When Pca2₁ HfO₂ with Ba on 6.25% and Mo on 6.25% of the cation sites (stress-free, one quasi-random Hf28Ba2Mo2O64 cell) is calculated with r2SCAN+rVV10, the mean bond length of O is 2.110 Å.